Simulation summary

We ran r2SCAN+rVV10//rev-vdW-DF2 on SiH(ads) → H(ads) + Si(ads) on Mo(110) at 10.7 nm⁻² O precoverage (periodic surface cell of 1.12 square nanometres) (remark: the same calculation in rev-vdW-DF2 missed its lab check on clean surfaces' barriers; the layer rearranges into a lower form than its reference; the layer has a lower arrangement that the search missed; the barrier may be far too high, as the path may not begin at the reactant's lowest pose; the layer rearranges into a higher form than its reference, and a lower one may exist; the saddle is mainly another motion than the bond's breaking) and found that its activation energy of the reverse reaction from the separately adsorbed products is 0.48 eV.